{"compound": "monoclinic GeNi2Si", "space_group": "P2_1/m", "system": "dilute As solute", "method": "r2SCAN meta-GGA", "remark": "it replaces Si; with a chemical potential of -0.53 eV for the replaced atom", "solution energy E_sol (elemental solute reference) [eV]": 0.07}
{"compound": "1T-titanium(IV) telluride", "system": "dilute Sn solute", "method": "r2SCAN+rVV10", "remark": "it replaces Ti; with a chemical potential of -2.49 eV for the replaced atom", "solution energy E_sol (elemental solute reference) [eV]": 0.20}
{"compound": "hexagonal Nb3S6V", "space_group": "P6_322", "system": "dilute N(S) center", "method": "r2SCAN meta-GGA", "remark": "with a chemical potential of -2.24 eV for the replaced atom", "solution energy E_sol (elemental solute reference) [eV]": -0.60}
{"compound": "orthorhombic B4Mn3", "space_group": "Immm", "system": "dilute Ga solute", "method": "r2SCAN meta-GGA", "remark": "it replaces Mn; with a chemical potential of -0.86 eV for the replaced atom", "solution energy E_sol (elemental solute reference) [eV]": 1.90}
{"compound": "zinc-blende mercury(II) telluride", "system": "dilute Mn solute", "method": "r2SCAN+rVV10", "remark": "it replaces Hg; with a chemical potential of -0.32 eV for the replaced atom", "solution energy E_sol (elemental solute reference) [eV]": -1.01}
{"compound": "cubic As7Re3", "space_group": "Im-3m", "system": "dilute Ge solute", "method": "r2SCAN meta-GGA", "remark": "it replaces As; with a chemical potential of 0.0 eV for the replaced atom", "solution energy E_sol (elemental solute reference) [eV]": -0.63}
{"compound": "monoclinic CaGa4", "space_group": "C2/m", "system": "dilute Mn solute", "method": "r2SCAN meta-GGA", "remark": "it replaces Ga; with a chemical potential of -0.17 eV for the replaced atom", "solution energy E_sol (elemental solute reference) [eV]": -0.16}
{"compound": "tetragonal CoNiSi4", "space_group": "P4/mmm", "system": "dilute S solute", "method": "r2SCAN meta-GGA", "remark": "it replaces Si; with a chemical potential of -0.32 eV for the replaced atom", "solution energy E_sol (elemental solute reference) [eV]": 1.14}
{"compound": "rock-salt tantalum(IV) carbide", "space_group": "Fm-3m", "system": "dilute Mg(Ta) center", "method": "r2SCAN meta-GGA", "remark": "with a chemical potential of -1.38 eV for the replaced atom", "solution energy E_sol (elemental solute reference) [eV]": -0.29}
{"compound": "Y5Ge3", "space_group": "P63/mcm", "system": "dilute B solute on Ge's site", "method": "r2SCAN meta-GGA", "remark": "with a chemical potential of -2.47 eV for the replaced atom", "solution energy E_sol (elemental solute reference) [eV]": 0.05}
{"compound": "B33 TiNi", "space_group": "Cmcm", "system": "dilute Cu solute", "method": "r2SCAN meta-GGA", "remark": "it replaces Ni; with a chemical potential of -0.76 eV for the replaced atom", "solution energy E_sol (elemental solute reference) [eV]": 0.00}
{"compound": "γ1-Cu9Ga4", "system": "dilute Si solute", "method": "r2SCAN meta-GGA", "remark": "it replaces Cu; with a chemical potential of -0.11 eV for the replaced atom", "solution energy E_sol (elemental solute reference) [eV]": -0.13}
{"compound": "monoclinic hafnium tritelluride", "space_group": "P2_1/m", "system": "dilute Si solute", "method": "r2SCAN+rVV10", "remark": "it replaces Hf; with a chemical potential of -2.89 eV for the replaced atom", "solution energy E_sol (elemental solute reference) [eV]": 1.20}
{"compound": "orthorhombic GeSi7Ti4", "space_group": "I2_12_12_1", "system": "dilute P solute", "method": "r2SCAN meta-GGA", "remark": "it replaces Ge; with a chemical potential of 0.0 eV for the replaced atom", "solution energy E_sol (elemental solute reference) [eV]": -0.81}
{"compound": "Ti8CN7", "space_group": "Fm-3m", "system": "dilute Ta solute on Ti's site", "method": "r2SCAN meta-GGA", "remark": "with a chemical potential of -2.24 eV for the replaced atom", "solution energy E_sol (elemental solute reference) [eV]": -0.82}
{"compound": "Cr3C", "space_group": "Pnma", "system": "dilute Cu solute", "method": "r2SCAN meta-GGA", "remark": "it replaces Cr; with a chemical potential of 0.0 eV for the replaced atom", "solution energy E_sol (elemental solute reference) [eV]": 0.96}
{"compound": "cubic platinum", "space_group": "Fm-3m", "system": "dilute Ga solute", "method": "r2SCAN meta-GGA", "remark": "it replaces Pt", "solution energy E_sol (elemental solute reference) [eV]": -1.81, "heat of solution ΔH_sol at the solubility limit [eV]": 0.11, "ΔV on adding the solute [Å³ per solute atom]": -1.3, "maximum binding energy between the solute and a neighbouring vacancy [eV]": 0.07}
{"compound": "ZrGe2", "space_group": "Cmcm", "system": "dilute Sc solute", "method": "r2SCAN meta-GGA", "remark": "it replaces Zr; with a chemical potential of -1.88 eV for the replaced atom", "solution energy E_sol (elemental solute reference) [eV]": -1.97}
{"compound": "orthorhombic In4PdSr", "space_group": "Cmcm", "system": "dilute Cu solute", "method": "r2SCAN meta-GGA", "remark": "it replaces Pd; with a chemical potential of -1.14 eV for the replaced atom", "solution energy E_sol (elemental solute reference) [eV]": 0.04}
{"compound": "CGaV2 MAX phase", "system": "dilute S solute", "method": "r2SCAN meta-GGA", "remark": "it replaces Ga; with a chemical potential of -0.66 eV for the replaced atom", "solution energy E_sol (elemental solute reference) [eV]": -0.30}
{"compound": "tetragonal AsIn2Sb", "space_group": "P-4m2", "system": "dilute Mn solute", "method": "r2SCAN+rVV10", "remark": "it replaces In; with a chemical potential of -0.4 eV for the replaced atom", "solution energy E_sol (elemental solute reference) [eV]": 0.26}
{"compound": "tetragonal Ba2Nb5O9", "space_group": "P4/mmm", "system": "dilute Zn solute", "method": "r2SCAN meta-GGA", "remark": "it replaces Nb; with a chemical potential of -0.64 eV for the replaced atom", "solution energy E_sol (elemental solute reference) [eV]": 1.41}
{"compound": "hexagonal GaMn3", "system": "dilute Cu solute", "method": "r2SCAN meta-GGA", "remark": "it replaces Ga; with a chemical potential of -0.61 eV for the replaced atom", "solution energy E_sol (elemental solute reference) [eV]": 0.02}
{"compound": "orthorhombic B3Nb2", "space_group": "Cmcm", "system": "dilute Si solute", "method": "r2SCAN meta-GGA", "remark": "it replaces B; with a chemical potential of -0.56 eV for the replaced atom", "solution energy E_sol (elemental solute reference) [eV]": 1.20}
{"compound": "trigonal FeGeMn", "space_group": "P-3m1", "system": "dilute As solute", "method": "r2SCAN meta-GGA", "remark": "it replaces Ge; with a chemical potential of -0.2 eV for the replaced atom", "solution energy E_sol (elemental solute reference) [eV]": -0.22}
{"compound": "MnP-type platinum monosilicide", "system": "dilute Ag solute", "method": "r2SCAN meta-GGA", "remark": "it replaces Si; with a chemical potential of -0.44 eV for the replaced atom", "solution energy E_sol (elemental solute reference) [eV]": 0.08}
{"compound": "rock-salt zirconium(III) nitride", "space_group": "Fm-3m", "system": "dilute Ga solute", "method": "r2SCAN meta-GGA", "remark": "it replaces Zr; with a chemical potential of -2.72 eV for the replaced atom", "solution energy E_sol (elemental solute reference) [eV]": 1.76}
{"compound": "hexagonal Ru7Ta", "space_group": "P-6m2", "system": "dilute Mn solute", "method": "r2SCAN meta-GGA", "remark": "it replaces Ta; with a chemical potential of -1.07 eV for the replaced atom", "solution energy E_sol (elemental solute reference) [eV]": -0.13}
{"compound": "β1-Cu3Al", "space_group": "Fm-3m", "system": "dilute Ga solute", "method": "r2SCAN meta-GGA", "remark": "it replaces Al; with a chemical potential of -0.61 eV for the replaced atom", "solution energy E_sol (elemental solute reference) [eV]": -0.22}
{"compound": "monoclinic Ir2La5", "space_group": "C2/c", "system": "dilute Mn solute", "method": "r2SCAN meta-GGA", "remark": "it replaces Ir; with a chemical potential of -2.08 eV for the replaced atom", "solution energy E_sol (elemental solute reference) [eV]": 0.48}
{"compound": "orthorhombic In2IrLa", "space_group": "Cmcm", "system": "dilute Al solute", "method": "r2SCAN meta-GGA", "remark": "it replaces In; with a chemical potential of -0.48 eV for the replaced atom", "solution energy E_sol (elemental solute reference) [eV]": -0.68}
{"compound": "orthorhombic Bi3Ni", "space_group": "Pnma", "system": "dilute Ba solute", "method": "r2SCAN+rVV10", "remark": "it replaces Bi; with a chemical potential of 0.0 eV for the replaced atom", "solution energy E_sol (elemental solute reference) [eV]": -2.09}